Calculated properties

When a (11-20)-oriented surface of LN-type ZnTiO3 (t_film = 10.3 Å) is calculated with DFT-PBE, the surface energy is 1.00 J m-2. When a sheet of GeSb2STe3 [R3m] (1 layer) is calculated with vdW-DF-cx (remark: doubtful), the CBM depth below vacuum is 4.97 eV.